Simulation summary

InGaZnO4 (amorphous, low density, 5.24 g/cm³), H atom (of a hydroxyl; nearest O at 0.975 and 2.35 Å; its O has Zn at 1.97 Å (which has 4 O), In at 2.12 Å (4 O), In at 2.49 Å (6 O)) at interstitial H (charge +1; as a hydroxyl; nearest metals Zn at 2.4 Å, In at 2.6 Å, In at 2.9 Å, In at 3.1 Å and Ga at 3.2 Å)
functional: r2SCAN
remark: such values missed their lab check, which had only other elements; a learned potential made the glass
²H quadrupolar coupling constant (C_Q): 0.272 MHz
quadrupolar asymmetry: 0.03